Computed values

Calculations on CH3N(CH)CH2CN(CH2)CH3* → CH3N(CH)CH2CN(CH)CH3* + H* on Co(0001) with rev-vdW-DF2 (remark: this method missed its lab check; the program warned about an electronic state) yield an activation barrier from the adsorbed reactant of 0.43 eV.

With rev-vdW-DF2, we obtain for the elementary step SiH3SiH2* → SiH3* + SiH2* over the Si termination of hexagonal MoSi2(10-11) (remark: this method missed its lab check; a bond is so stretched that an adsorbate may be little more than its pieces; further bonds break past the saddle) an activation barrier from the adsorbed reactant of 0.25 eV.

Calculations on CH3C(CH2)CH2* → CH3C(CH)CH2* + H* on the Al-terminated RuAl(100) surface with optB88-vdW//rev-vdW-DF2 (remark: the same calculation in rev-vdW-DF2 missed its lab check) yield an activation barrier from the adsorbed reactant of 1.52 eV.

Calculations on the reaction Ru(C6H6)* → Ru(cyclo[CCHCHCHCHCH])* + H* on Ru(0001) with rev-vdW-DF2 (remark: this method missed its lab check) yield an activation barrier from the adsorbed reactant of 1.15 eV.

With rev-vdW-DF2, we obtain for the reaction SiI* → I* + Si* on Si/Ti-terminated C54-TiSi2(131) (axes a < b < c) (remark: this method missed its lab check; the surface itself rearranges) an activation barrier from the adsorbed reactant of 0.26 eV.

Calculations on the reaction IrCp(CO)* → Ir(CO)* + (Cp)* on Si-terminated IrSi(011) (axes b < a < c) with optB88-vdW//rev-vdW-DF2 (remark: the same calculation in rev-vdW-DF2 missed its lab check) yield an activation barrier from the adsorbed reactant of 0.41 eV.

With rev-vdW-DF2, we obtain for Co(CO)(NO)* dissociation into Co(CO)* and NO* on the Co/Si-terminated CoSi2(110) surface (remark: this method missed its lab check) an activation barrier from the adsorbed reactant of 0.11 eV.

Calculations on Al(C2H5)3* dissociation into Al(C2H5)2* and C2H5* on the Al/Sc-terminated Al3Sc(111) surface with r2SCAN+rVV10//rev-vdW-DF2 (remark: the same calculation in rev-vdW-DF2 missed its lab check) yield an activation barrier from the adsorbed reactant of 0.13 eV and an energy of the transition state relative to the gas-phase reactant of -1.34 eV.